At the r²SCAN + transition-state theory with r²SCAN vibrations level, ditantalum silicide in I4/mcm (0.2 atomic percent excess silicon) (remark: this method missed its lab check on diffusion in compounds; a lower path may exist) shows an Ea of the formula-unit net-transport diffusivity (not tracer) at 300 °C, ∥ c of 4.48 eV, a log10 Dc of whole formula units (Dc in cm²/s, net transport along c, not tracer) at 100 °C of -65.0, a log10 Dc of whole formula units (Dc in cm²/s, net transport along c, not tracer) at 300 °C of -43.8, a log10 Dc of whole formula units (Dc in cm²/s, net transport along c, not tracer) at 400 °C of -38.0, a c-axis Arrhenius prefactor of the net-transport diffusivity of formula units, non-tracer of 4e-05 cm²/s and a diffusional activation volume, net transport of stoichiometric formula units rather than tracer, c direction of 0.93 atomic volumes.

According to DFT (LDA), wz-ZnO:Li,In with 16.7% Li and 16.7% In as percentages of all cation sites (zero pressure, one Zn32Li8In8O48 SQS, single-domain state) (remark: the same calculation in r2SCAN+rVV10 missed its lab check; the gap is narrow, which makes responses unsure) has a piezoelectric coefficient d33 of 37.8 pm/V, a piezoelectric coefficient d31 of -16.1 pm/V, a piezoelectric coefficient d15 of -17.1 pm/V and a piezoelectric strain coefficient d33,f of a laterally clamped film, along c of 15.49 pm/V.

At the transition-state theory on rev-vdW-DF2//r²SCAN+rVV10 level, the reaction O-H* + TiBr4 → O-TiBr3* + HBr on methyl-terminated amorphous SiO2 with residual OH (2.8 Si-CH3 and 1.4 OH per nm²), a model of SiOCH (A = 1.45 nm², P = 10 Pa) (remark: this method missed its lab check on sticking probabilities; one patch of a glass that a learned potential made; the slab may have a lower form) shows an Ea(from adsorbed state, 250 °C) in the Arrhenius rate law of 0.31 eV, a log10 of the rate constant from the adsorbed state in s⁻¹ at 250 °C of 9.9, a log10 of the reverse rate constant in s⁻¹ at 250 °C of 6.9 and a lg of the reactive collision probability at the surface at 250 °C of -4.6.

At the HISS level, an interstitial O2 molecule in amorphous In2O3 (at a site beside a void where it rests at charge 0 as a triplet O2 molecule, with O bonded to no metal, and O bonded to no metal, Fermi level at the conduction band minimum, against O2 gas) (remark: a learned potential made the glass; not checked against measurements, and a related check on crystals missed; without dispersion; one site in one model) shows a formation energy of the defect in the 0 charge state of 1.25 eV, a formation energy of the defect in the -1 charge state of -0.09 eV and a formation energy of the defect in the -2 charge state of -0.84 eV.

At the PBE0-D3(BJ)/SMD//B3LYP-D4 level, the breaking of the Si-N bond in a cluster model of SiCN, Si(NH2)3-NHCH3, on reaction with OH⁻ in the aqueous phase (with 3 extra explicit water molecules and 1 M etchant, via an associative route) (remark: this method missed its lab check; the change with temperature is unreliable; ωB97M-V's Si-N barriers are far below those from measured etch rates) shows a decadic logarithm of the Eyring–Polanyi rate per bond in s⁻¹ at 80 °C with etchant at 1 mol dm⁻³ of -0.4.

At the ωB97M-V/SMD//B3LYP-D4 level, the second transition state in the aqueous oxidation of the In-As bond of In(OH)2(H2O)-AsH2 (a cluster model of InAs) by Cl2 (3 further explicit waters, etchant at 1 mol/L, multistep oxidation; at this point: In-As breaks and 3 H transfers) shows an In-As Wiberg bond order (bond to the leaving group) of 0.08, a partial charge on the central In from IAO population analysis of 1.45 e and a q_IAO(leaving As) of 0.47 e.

At the rev-vdW-DF2 level, IrF(ads) on H-precovered Ir(211) with an H areal density of 5.5 × 10^14 cm⁻² (lateral cell area: 1.09 nm²) shows a shortest iridium-iridium bond from adsorbate to surface of 2.55 Å and a d(Ir–F) in the adsorbate of 1.89 Å.

At the r²SCAN+rVV10 level, an O atom (bonded to O, and to Si of the surface; one of 2 alike) of intact adsorbed O2 on bare Pnma-NiSi(010) (shortest cell edge along b) (θ = 0.89 nm⁻²) (remark: the thin slab distorts; the surface is metastable, as it has a lower form; at best metastable, as a reacted form is lower) shows an O–O bond length of 1.49 Å, an interatomic distance of the O-Si bond (adsorbate to substrate) of 1.69 Å and a perpendicular height above the outermost heavy atom of the adsorbate-free substrate of 1.5 Å.

At the LAK on r²SCAN geometries level, a Zn atom (bonded to 4 O; 3.46 Å from the defect) at an O vacancy (charge 0; the missing O was bonded to 4 Zn; nearest metals Zn at 1.5 Å, Zn at 1.8 Å, Zn at 2.0 Å, Zn at 2.4 Å and Zn at 3.2 Å) in amorphous In-Zn-O with In:Zn = 1:5 (remark: such values missed their lab check; a learned potential made the glass) shows a zinc-67 quadrupolar coupling C_Q of -18.3 MHz.

According to scalar-relativistic r²SCAN, the Sn–Xe pair (neutral atoms, isolated) (lowest-energy state found, with respect to the isolated atoms) (remark: not checked against measurements) has an interaction potential at an internuclear distance of 1.4 Å of 66.98 eV, an interaction potential at an internuclear distance of 1.5 Å of 47.34 eV, an interaction potential at an internuclear distance of 1.6 Å of 33.59 eV, an interaction potential at an internuclear distance of 1.8 Å of 16.86 eV, an interaction potential at an internuclear distance of 2 Å of 8.310 eV and an interaction potential at an internuclear distance of 2.2 Å of 3.958 eV.

At the harmonic transition-state theory on RPBE//rev-vdW-DF2 level, *CH2C(CH)N → *CHC(CH)N + *H on CoSi2(111) (Si-terminated) shows a log10(kf/s⁻¹) at 200 °C of 2.6, a log10(kf/s⁻¹) at 300 °C of 4.5, a log10(kf/s⁻¹) at 400 °C of 5.8 and a base-10 logarithm of the per-site reverse rate constant in s⁻¹ at 300 °C and unit coverages of 8.8.

According to a collision-limit estimate on ωB97M(2)//PBE0-D3(BJ), the gas-phase reaction SiCl3(OtBu) → SiCl2(OtBu) + Cl (remark: not checked against measurements) has a log10 of the upper-bound first-order rate constant (s⁻¹) in the high-pressure limit at 200 °C of -34.5, a log10 of the upper-bound first-order rate constant (s⁻¹) in the high-pressure limit at 300 °C of -25.4 and a log10 of the upper-bound first-order rate constant (s⁻¹) in the high-pressure limit at 400 °C of -19.1.